Simulation summary

Crystal  Symmetry  System  Method  Result  expt.
Pa₂SnO₆  Cmcm, orthorhombic  -  r2SCAN  shear modulus 26 GPa; Young's modulus 67 GPa  -
cubic germanium monotelluride  Fm3̄m, cubic  -  rev-vdW-DF2  density 6.16 g/cm³; energy above competing phases 15 meV/atom  density = 6.16 g/cm³ (cubic, 298 K)
eringaite (calcium scandium silicate)  -  (110) surface plane  r2SCAN  ionization energy 5.6 eV  -
YZr₃ON₃  Pm3̄m, cubic  -  r2SCAN  shear modulus 134 GPa; Young's modulus 337 GPa  -